1. Rb2NaSbSe2S2 in Fmm2: r2SCAN+rVV10 (remark: without LO-TO splitting) highest optical phonon frequency at Γ 355 1/cm
2. PtAl4 in No. 65: r²SCAN total magnetic moment per atom 0.00 μB per atom
3. AgBiSnS3 in No. 156: r2SCAN+rVV10 bulk elastic modulus 60 GPa
4. CdAlGe3Si3AsS in Cm: r²SCAN lattice thermal conductivity along the a axis at 300 K from the Boltzmann transport equation with r2SCAN 9.44 W/(m·K), phonon thermal conductivity along b at 300 K from r²SCAN Boltzmann transport calculations 19.15 W/(m·K), c-axis phonon thermal conductivity κ_ph at T = 300 K (Boltzmann transport equation, r²SCAN meta-GGA) 12.12 W/(m·K), phonon mean free path at 50% cumulative lattice thermal conductivity at 300 K (BTE, r2SCAN) 147.0 nm, mean κ_lat at 300 K with no phonon–isotope scattering (r2SCAN phonon BTE) 14.50 W/(m·K), τ_4ph⁻¹/τ_tot⁻¹ for heat-carrying modes (r2SCAN-BTE, T = 300 K) 11.5 %
5. NaReO4 in No. 63: r2SCANh formation enthalpy -1.93 eV per atom [lab value: NaReO4 (I41/a): formation enthalpy = -1042 kJ/mol (298.15 K)]
6. GeSiTe3 in No. 147, temperature: 300: derived from AMSET without the carriers' screening of phonons (r2SCAN's bands fitted to HSE06's, with spin-orbit coupling), and from the phonons' Boltzmann equation (r2SCAN+rVV10) dimensionless figure of merit at 600 K, optimised over electron concentration, with the phonon thermal conductivity scaled from 300 K 1.73
7. tetragonal YOF, temperature: 300: r²SCAN maximum directional lattice thermal conductivity at 300 K from the Boltzmann transport equation with r2SCAN 6.60 W/(m·K), mean κ_lat at 300 K with no phonon–isotope scattering (r2SCAN phonon BTE) 5.60 W/(m·K), τ_4ph⁻¹/τ_tot⁻¹ for heat-carrying modes (r2SCAN-BTE, T = 300 K) 10.0 %, phonon mean free path at 50% cumulative lattice thermal conductivity at 300 K (BTE, r2SCAN) 3.9 nm, lattice thermal conductivity along the a axis at 300 K from the Boltzmann transport equation with r2SCAN 6.60 W/(m·K), phonon thermal conductivity along b at 300 K from r²SCAN Boltzmann transport calculations 6.60 W/(m·K)
8. La5Sb38As5 in No. 123, treated as non-magnetic: r2SCAN+rVV10 formation enthalpy -0.33 eV per atom
9. VWSi4N8 in Pmma: r²SCAN total magnetic moment per atom 0.00 μB per atom
10. ordered Hf0.75Ti0.25N in No. 221: r²SCAN average volume per atom 11.2 Å^3/atom
11. As2TeSe2 in No. 166: HSE06+D3 average volume per atom 22.9 Å^3/atom
12. YAlSi in No. 63, spin-orbit: if heavy: phonons alone in r2SCAN, at 300 K phonon-limited electrical resistivity at 300 K 15.71 uOhm cm, electronic mean free path ℓ at T = 300 K from r²SCAN, with any spin–orbit coupling correction included 13.6 nm
13. BaAg2(O2)Br2 in No. 139, (001) face: r2SCAN+rVV10 IP 5.31 eV
14. CsYMnSe3 in No. 63: PBEsol+U (remark: with a line 99% as strong at 142 cm⁻¹) frequency ω of the phonon with the highest infrared intensity 160 1/cm
15. Ga2SnS3 in No. 156: r2SCAN+rVV10 mass density 4.08 g/cm³, energy relative to competing phases 57 meV atom⁻¹, cohesive energy 3.76 eV per atom
16. PdPt3Si4S4 in No. 146: r2SCAN+rVV10 total magnetic moment per atom 0.00 μB per atom